Simulation summary

orthorhombic Sc₂Rh₃Ir₃ (space group Pmmm) by r²SCAN → principal EFG component Vzz at the Sc site -0.59 ×10²¹ V/m², η of the EFG at Sc 0.93, abs(CQ) for Sc 3.14 MHz, frequency of the uppermost Sc NQR line 0.611 MHz
beta-RbSmMo₂O₈ by r²SCAN → Bader volume averaged over Rb sites 27.1 Å³, Bader volume averaged over Sm sites 14.8 Å³, Bader volume averaged over Mo sites 10.1 Å³, Bader volume averaged over O sites 16.3 Å³